First-principles data

r²SCAN predicts that Al1 Ga1 N2 [Pmc21, no. 26] has an electron-phonon contribution to the band gap temperature coefficient at 300 K (fixed lattice) of -0.35 meV/K, an explicit (electron-phonon) part of the zero-point shift of Eg of -280 meV and an electron-phonon renormalization of the band gap at 300 K (fixed lattice) of -335 meV. r²SCAN predicts that CuAu-ordered GaAlAs2 [P-4m2, no. 115] has a lattice dilation term of the bandgap temperature coefficient at 300 K of -0.05 meV/K, a lattice expansion contribution to the zero-point renormalization of the band gap of -14 meV and a band gap shift at 300 K due to zero-point and thermal lattice expansion of -20 meV. r²SCAN gives rock-salt BaO [Fm-3m] a rate of change of band-gap energy with temperature at 300 K of 0.04 meV/K, a zero-point renormalization of the band gap of -274 meV, a band gap renormalization at 300 K of -225 meV, a change in band gap from 0 to 300 K of 49 meV and an average electronic dielectric constant of 3.90. Experiment gives it an electronic permittivity of 4 (298 K). r²SCAN predicts that W2SeS3 [Pm] has an electron-phonon contribution to the band gap temperature coefficient at 300 K (fixed lattice) of -0.18 meV/K, an explicit (electron-phonon) part of the zero-point shift of Eg of -30 meV and an electron-phonon renormalization of the band gap at 300 K (fixed lattice) of -65 meV. r²SCAN gives Co3 In1 S2 Sn1 [R-3m, no. 166] a rate of change of band-gap energy with temperature at 300 K of -0.12 meV/K, a zero-point renormalization of the band gap of -25 meV, a band gap renormalization at 300 K of -50 meV, a change in band gap from 0 to 300 K of -25 meV and an average electronic dielectric constant of 30.40. r²SCAN predicts that Hf1 S5 Y2 [Pnma, no. 62] has a rate of change of band-gap energy with temperature at 300 K of -0.26 meV/K, a zero-point renormalization of the band gap of -93 meV, a band gap renormalization at 300 K of -135 meV, a change in band gap from 0 to 300 K of -42 meV and an average electronic dielectric constant of 7.90. r²SCAN predicts that Cd4 S1 Te3 [Pmm2, no. 25] has a rate of change of band-gap energy with temperature at 300 K of -0.32 meV/K, a zero-point renormalization of the band gap of -50 meV, a band gap renormalization at 300 K of -123 meV, a change in band gap from 0 to 300 K of -73 meV and an average electronic dielectric constant of 7.10. r²SCAN predicts that Na1 P2 S6 Y1 [P-1, no. 2] has an electron-phonon contribution to the band gap temperature coefficient at 300 K (fixed lattice) of -0.95 meV/K, an explicit (electron-phonon) part of the zero-point shift of Eg of -245 meV and an electron-phonon renormalization of the band gap at 300 K (fixed lattice) of -433 meV.